Within HSE06, Bi substituting for Se in wurtzite CdSe is found to have a nearest-neighbour Bi–Se distance, charge state +3 of 2.76 angstrom, an off-center distance of the Bi dopant, charge state +3 of 2.33 angstrom, a nearest-neighbour Bi–Cd distance, charge state +1 of 2.85 angstrom, an off-center distance of the Bi dopant, charge state +1 of 0.06 angstrom, a nearest-neighbour Bi–Cd distance, charge state 0 of 2.79 angstrom and an off-center distance of the Bi dopant, charge state 0 of 0.07 angstrom.
Within HSE06, Bi substituting for Zn in cubic MgZn7Se8 in F-43m (ordered compound, not a random alloy, Wyckoff site 4b, 4 × Se at d_avg = 2.47 Å) is found to have a nearest-neighbour Bi–Se distance, charge state +1 of 2.77 angstrom, an off-center distance of the Bi dopant, charge state +1 of 0.06 angstrom, a nearest-neighbour Bi–Se distance, charge state 0 of 2.78 angstrom and an off-center distance of the Bi dopant, charge state 0 of 0.74 angstrom.